Br at the Mo Σ3 (111) symmetric tilt GB with [1-10] tilt axis (bcc), one solute atom per 0.69 nm² by RPBE (remark: the same calculation in r2SCAN missed its lab check) => solute binding energy at the most stable site relative to a substitutional site in bulk Mo, negative if bound -1.16 eV
In at the coincidence interface of Mo(110) with β-Si3N4(0001), substituting for Mo 1.2 Å from the interface plane, one solute atom per 1.05 nm², matched at 15:2 surface cells, rotated by 19.5°, Si3N4 strained by 3.6% and 1.5% by r2SCAN meta-GGA (remark: not checked against measurements; an idealized interface, with no sites tried inside the Si3N4) => segregation energy from substitutional solution in bulk molybdenum (negative when the solute is bound) -0.42 eV